Computed values

formula; system; theory; remark; vacuum level at the polarization's positive face minus that at its negative face [eV]
slab model of the orthorhombic Pca21 ZrO2 (101) surface (free-standing, 4 cation layers); polar axis c, bare; LDA on r2SCAN+rVV10 geometries; "not checked against measurements; it may have no barrier to the lower form; only metastable"; -0.91
slab model of the orthorhombic Pca21 Hf0.5Zr0.5O2 (101) surface (free-standing, 8 cation layers); polar axis c, Hf and Zr in alternate planes, with 1 NH3 taken up on each face per 37 Å² cell; r2SCAN+rVV10; "not checked against measurements; it may have no barrier to the lower form; sensitive to the arrangement of H; only metastable"; -1.88